DFT results

Within DFT-PBEsol, Mn3ZnC (Pm-3m) (-2.4% biaxial strain in the (110) plane) is found to have a volume per atom of 10.6 A^3/atom.

Within GFN1-xTB (tight binding), Al6As5Sb (P-4m2) (at 2 GPa) is found to have a volume per atom of 21.7 A^3/atom.

Ba2MgO3 (Immm) was studied in PBEsol+D3(BJ), where its volume per atom equals 16.5 A^3/atom.

Within r2SCAN50, Hg4SSeTe2 (Amm2) is found to have a volume per atom of 30.3 A^3/atom.

AgCu3 (Pmmm) was studied in DFT (LDA), where its E_form equals 0.07 eV/atom.

Al4PAs2Sb (P-42m) was studied in PET-OMAD-S (machine-learned potential), where its volume per atom equals 23.7 A^3/atom.

elpasolite-type Cs2NaAlF6 was studied in DFT-HSE06, where its lattice parameter a equals 8.670 Å, its mass per unit volume equals 4.380 g/cm3, its average nearest-neighbor distance equals 2.152 Å, its min. Al–1NN distance equals 1.837 Å and its longest Al–neighbour distance in the first coordination sphere equals 1.837 Å. Experiment gives it a = 8.628 Å (cubic elpasolite, high-pressure form).

Within DFT-PBEsol, Hf4Al2CF (P-3m1) (on the lattice of Hf4Al2CN) is found to have an electronic density of states near the Fermi level (within about 0.2 eV) of 0.376 states/eV per atom.

Nb4Ni (C2/m) was studied in MACE-MPA-0 (machine-learned potential) (remark: without LO-TO splitting), where its top zone-centre optical mode equals 199 1/cm.

Within PET-OMat-S (machine-learned potential), ordered Sn0.5Ge0.125Si0.375 (Cm) is found to have a bulk elastic modulus of 49 GPa.

Au2Ge2BiSb (Pm) (-1% uniaxial strain along [001]) was studied in DFT-HSE06 (remark: doubtful: it relaxed to a cell whose proportions differ from the given one's by over 8%), where its volume per atom equals 22.6 A^3/atom.

Within BEEF-vdW, Pd2AgAu (P2/m) is found to have a volume per atom of 17.1 A^3/atom.

Within MS-B86bl, MgAuAgIn (F-43m) is found to have a volume per atom of 18.6 A^3/atom.

InGa5As6 (P31m) (+3% uniaxial strain along [11-20], other dimensions held) was studied in DFT-PBEsol (remark: without LO-TO splitting), where its top zone-centre optical mode equals 255 1/cm.

Within DFT-PBEsol, CsKAuP (P2_1/m) (at 2 GPa) is found to have a volume per atom of 28.2 A^3/atom.

BaTiF6 (Cmme) was studied in DFT-PBEsol, where its average electronic part of the relative permittivity equals 2.957 and its long-wavelength index of refraction (isotropic average) equals 1.720.

Rb2PtSe2 (Immm) was studied in HLE16, where its average electronic part of the relative permittivity equals 4.862 and its long-wavelength index of refraction (isotropic average) equals 2.205.

Within DFT-r2SCAN, La2PtCuZn4 (Amm2) is found to have a resistivity ρ at 300 K of 50.1 μΩ-cm.

Na2TaNbO6 (Imm2) was studied in DFT-HSE06, where its volume per atom equals 12.3 A^3/atom.

Within DFT-PBEsol, Al2Zr2Zn (I4/mmm) is found to have a bulk elastic modulus of 107 GPa.

Within DFT-r2SCAN, Rb2Na2HgAs2 (R-3m) is found to have a volume per atom of 35.7 A^3/atom.

CsHS (P21/m) was studied in SG4, where its computed E_gap equals 3.24 eV.

Within PET-OMAD-S (machine-learned potential), GeSn3Te3Se (Amm2) is found to have an E_form of -0.26 eV/atom.

Within DFT-r2SCAN, SrMn2P2 (P-3m1) (remark: doubtful: it relaxed to a cell whose proportions differ from the given one's by over 8%) is found to have a volume per atom of 22.1 A^3/atom.